Co4CuPt3 in Cm | PBEsol+DMFT | maximum long-time d-shell magnetic moment in the paramagnetic phase: 1.386 μB | largest instantaneous d-shell moment m$_{inst}$: 1.809 μB | effective mass enhancement: 2.766
rhombohedral Ag1 Co2 Cu4 Ru1 in No. 166 | PBEsol+DMFT | maximum long-time d-shell magnetic moment in the paramagnetic phase: 1.380 μB | largest instantaneous d-shell moment m$_{inst}$: 1.768 μB | effective mass enhancement: 3.710
Ti3VRu2Si4 in Amm2, +1.5% uniaxial strain along [010] | PBEsol+DMFT | maximum long-time d-shell magnetic moment in the paramagnetic phase: 0.852 μB | largest instantaneous d-shell moment m$_{inst}$: 2.055 μB | effective mass enhancement: 1.507
tetragonal Co1 Mn2 Pt1 in No. 123 | PBEsol+DMFT | maximum long-time d-shell magnetic moment in the paramagnetic phase: 3.616 μB | largest instantaneous d-shell moment m$_{inst}$: 3.762 μB
tetragonal Mo4 Ti1 in No. 87 | PBEsol+DMFT | maximum long-time d-shell magnetic moment in the paramagnetic phase: 0.070 μB | largest instantaneous d-shell moment m$_{inst}$: 1.753 μB | effective mass enhancement: 1.106
AgCrP2S6 in P2/c, +1.2% uniaxial strain along [001] | PBEsol+DMFT (remark: not the ground state) | maximum long-time d-shell magnetic moment in the paramagnetic phase: 3.155 μB | largest instantaneous d-shell moment m$_{inst}$: 3.360 μB
tetragonal Cr1 S4 V4 in No. 87 | PBEsol+DMFT | maximum long-time d-shell magnetic moment in the paramagnetic phase: 0.356 μB | largest instantaneous d-shell moment m$_{inst}$: 1.883 μB | effective mass enhancement: 1.331
monoclinic Au2 Pd6 V1 in No. 12, [001]–[010] shear strain: +1.5% | PBEsol+DMFT | maximum long-time d-shell magnetic moment in the paramagnetic phase: 1.625 μB | largest instantaneous d-shell moment m$_{inst}$: 2.389 μB | effective mass enhancement: 1.972
tetragonal Al4 Co1 Pt5 in No. 123 | PBEsol+DMFT | maximum long-time d-shell magnetic moment in the paramagnetic phase: 1.761 μB | largest instantaneous d-shell moment m$_{inst}$: 1.933 μB
rhombohedral Ni1 Pt3 S8 in No. 166 | PBEsol+DMFT | maximum long-time d-shell magnetic moment in the paramagnetic phase: 0.000 μB | largest instantaneous d-shell moment m$_{inst}$: 1.107 μB
cubic Ca1 Co1 H6 Na1 in No. 216 | PBEsol+DMFT | maximum long-time d-shell magnetic moment in the paramagnetic phase: 0.037 μB | largest instantaneous d-shell moment m$_{inst}$: 1.182 μB
orthorhombic Co5 Cr6 Fe1 in No. 71 | PBEsol+DMFT | maximum long-time d-shell magnetic moment in the paramagnetic phase: 1.667 μB | largest instantaneous d-shell moment m$_{inst}$: 2.591 μB | effective mass enhancement: 3.135